Computed values

Crystal & Space group & Method & Remark & Formation energy referenced to the Cmcm phases of Lu₆AsS₄ and Lu₆PS₄ [meV atom⁻¹] \\
\hline
Lu₁₂AsPS₈ & Amm2 & SOGGA & doubtful: it includes the strain energy of another functional's geometry & 0.284 \\